Compound	Space group	Case	Theory	Result
hcp Ni	P6_3/mmc	-	DFT-PBEsol	mean spin polarisation of a current that phonons alone scatter 85 %; largest spin polarisation along any direction of a current that phonons alone scatter 87 %; size of the mean spin polarisation of a current that phonons alone scatter 85 %; phonon-limited resistivity at 300 K along the best direction 2.21 μΩ cm
MgCd2Se3	Imm2	-	DFT-r2SCAN	lattice thermal conductivity along a at 300 K by the Boltzmann equation in r2SCAN 6.14 W/(m K); lattice thermal conductivity along b at 300 K by the Boltzmann equation in r2SCAN 4.74 W/(m K); lattice thermal conductivity along c at 300 K by the Boltzmann equation in r2SCAN 5.62 W/(m K); free path beyond which half of the heat is carried at 300 K by the Boltzmann equation in r2SCAN 135.4 nm; mean lattice thermal conductivity with one isotope of each element at 300 K by the Boltzmann equation in r2SCAN 5.61 W/(m K); share of the heat-carrying phonons' scattering that is by four-phonon collisions at 300 K by the Boltzmann equation in r2SCAN 18.8 %
defect chalcopyrite HgGa2Se4	I-4	-	DFT-r2SCAN	shear modulus 21 GPa; Young's modulus 53 GPa
NaIn2Ga	P4/mmm	(212) surface	r²SCAN+rVV10	surface energy 0.47 J/m2